Simulation summary

Crystal & Symmetry & System & Theory & Remark & Result \\
\hline
Pt2AuCu5 & I4/mmm, tetragonal & Pd_Cu defect (next to 8 Cu and 4 Pt), 1 out of 20 & HSE06 & - & substitution energy -0.06 eV \\
Li2TeCl6 & P-31m & sheet, 1 layer & PBEsol+D3(BJ) & - & hole mass (harmonic mean over directions) 3.097 m_e \\
KPdH & Cmcm, orthorhombic & neutral Vac_K defect, 36-atom simulation cell, with respect to the elemental phases & PBEsol & doubtful & formation energy 2.32 eV \\
HfGe(001) slab & Fm-3m, cubic & film thickness 5.4 Å & r²SCAN & doubtful & work function 4.51 eV \\
Mg6La2Ge3 & P-62m, hexagonal & - & PBEsol & - & density of states within about 0.4 eV of the Fermi level 0.235 states/eV per atom; shear modulus (Hill average) 39.98 GPa; Young's modulus (Hill average) 96.71 GPa; elastic constant C11 103.5 GPa; elastic constant C12 27.32 GPa; elastic constant C13 32.35 GPa \\
Ba5ZnIn2 & Pbam, orthorhombic & - & PBEsol & - & elastic Debye temperature 140.4 K \\
Ir2CuZn5 & I4/mmm, tetragonal & neutral Vac_Zn defect (next to 4 Ir and 8 Zn), 32-atom supercell & r2SCAN+SOC & - & density of states within about 0.4 eV of the Fermi level 0.320 states/eV per atom \\
YTl2InBr6 & R3, rhombohedral & - & LDA & - & theoretical widest gap near the Fermi level 2.951 eV; theoretical gap between filled and empty levels 2.951 eV \\
Ta6FeIr & Pm-3, cubic & - & r²SCAN & - & Poisson's ratio (Hill average) 0.289; longitudinal speed of sound in a polycrystal 4.912 km/s; transverse speed of sound in a polycrystal 2.674 km/s; elastic Debye temperature 348.4 K \\
Cs4CrSe2S2 & C2, monoclinic & - & HSE06 & - & density 3.753 g/cm³; mean distance to the nearest neighbour 2.825 Å; lattice constant a 15.41 Å; lattice constant b 7.166 Å; lattice constant c 7.157 Å; β of the conventional cell 115.6 ° \\
Pb4SnSSe4(100) slab & I4/m, tetragonal & film thickness 19.1 Å & LDA & doubtful: it includes the strain energy of another functional's geometry & surface energy 0.44 J/m2 \\
Hf5Ru4In & P4/mmm & (110) surface, 9.0 Å film & PBEsol & - & density of states within about 0.2 eV of the Fermi level 0.630 states/eV per atom \\